Formula & Symmetry & System & Method & Remark & Result \\
\hline
MgScS$_2$ & No. 166 & (11$\bar{2}$0) facet, slab thickness = 3.6 Å & r2SCAN & - & vacuum work function 2.75 eV \\
Si3C4 & Imm2 & B substituting for C (site 6 of 8), 6.25% B & HSE06 & - & mean density of states in a window of roughly ±0.4 eV centred on E$_F$ 0.026 states/eV per atom \\
CaHf2Ir2 & I4/mmm & - & LDA & - & mean density of states in a window of roughly ±0.4 eV centred on E$_F$ 0.603 states/eV per atom \\
Ba$_3$InS$_4$Cl & No. 140 & neutral interstitial Li (Li$_{\mathrm{i}}$), 36-site supercell & r2SCAN+D4 & - & theoretical max. energy gap near E$_F$ 2.145 eV; theoretical energy gap between occupied and unoccupied states 0.626 eV \\
Cs$_3$TlK$_4$S$_4$ & No. 6 & - & TASK & doubtful & electron effective mass 3.79 m_0 \\
6R-TaS$_2$ & - & Gd substitutional on Ta (Gd$_{\mathrm{Ta}}$) (site 1 of 2), 1-in-8 replacement & rVV10 & - & mean density of states in a window of roughly ±0.4 eV centred on E$_F$ 0.469 states/eV per atom; spin polarization P close to the Fermi level -0.36 % \\
BaAuSn & No. 187 & - & r2SCAN & doubtful: it relaxed to a cell whose proportions differ from the given one's by over 8% & formation enthalpy -0.78 eV/atom \\
ordered Hf$_{1.5}$Zr$_{0.5}$NbVN$_4$ & No. 1 & - & MACE-MPA-0 (machine-learned potential) & - & volume per atom 11.0 Å³ per atom \\
ZrCo2Al & Fm-3m & (110) surface, 4.2 Å film & HSE06 & - & mean density of states in a window of roughly ±0.2 eV centred on E$_F$ 0.504 states/eV per atom; spin polarization P close to the Fermi level -22.58 %; maximum site-projected spin moment 1.505 μ_B \\
SrLaPt$_2$P$_2$ & No. 194 & neutral interstitial O (O$_{\mathrm{i}}$), relative to the pure elements, supercell of 36 atoms & rev-vdW-DF2 & doubtful: it includes the strain energy of another functional's geometry & formation enthalpy -3.12 eV \\
Ta$_3$Nb$_2$TiC$_6$ & No. 1 & neutral vacant C site (Va$_{\mathrm{C}}$) (site 5 of 6), 24-site supercell & SCAN+rVV10 & - & mean density of states in a window of roughly ±0.4 eV centred on E$_F$ 0.314 states/eV per atom \\
K$_2$PdF$_3$Br & No. 38 & - & r2SCAN+D3(BJ) & doubtful & electron effective mass 1.20 m_0 \\